Simulation summary

formula & space group & functional & minimum optical phonon frequency ω$_{min}$ at the Γ point (imaginary modes negative) [cm-1] \\
\hline
HgGaSbTe & R3m, #160 & GGA-PBEsol & 26.87 \\
tin zinc telluride (SnZnTe$_{2}$) & P3m1, #156 & PET-MAD-S 1.6+D3(BJ) (machine-learned potential) & 18.12 \\